Simulation summary

| Compound | Symmetry | Case | Theory | Remark | Result |
|---|---|---|---|---|---|
| YLa2MgO | No. 123 | sulfur-for-oxygen substitution (S_O), sublattice concentration 1/6 | HSE06 | - | substitution energy E_sub 2.00 eV |
| Ni4CoFe2 | No. 139 | - | MEAM (force field) | - | VRH shear modulus G 72.88 GPa; Young's modulus E in the Hill approximation 193.8 GPa; C11 357.2 GPa; C12 73.35 GPa; C13 141.8 GPa; C33 276.9 GPa |
| MoCs2F6 | No. 164 | rubidium-for-cesium substitution (Rb_Cs), sublattice concentration 1/6 | revPBE0 | doubtful: the cells may differ in a second way, such as a distortion that only some of them made, so their differences needn't come from the stated change | theoretical largest energy gap near the Fermi level 3.827 eV; theoretical electronic gap between occupied and empty levels 3.209 eV |
| MnCr2 | - | (0001) slab, ~12 Å thick ({111} of the parent cubic lattice), outermost Cr replaced by V | PBEsol | - | vacuum work function 3.56 eV |
| NaGaGeS4 | I-4 | Si substituting for Ge, 1 in 4 | WC | doubtful: it includes the strain energy of another functional's geometry | substitution energy E_sub -1.01 eV |
| magnesium heptaboride | No. 74 | scandium-for-magnesium substitution (Sc_Mg) (12-fold site), sublattice concentration 1/4 | PET-OMAD-S+D3(BJ) (machine-learned potential) | - | substitution energy E_sub -1.98 eV |
| PbAt2 | R-3m | - | PBEsol | - | CBM effective mass 0.20 mₑ |
| Cd5MgSe2Te4 | No. 156 | neutral cadmium vacancy defect (Vac_Cd) (site 5 of 5), 36-atom supercell | MN15-L | doubtful: the moment doesn't fit the electron count, so bands are partly filled on this k-mesh | theoretical largest energy gap near the Fermi level 0.823 eV; theoretical electronic gap between occupied and empty levels 0.000 eV |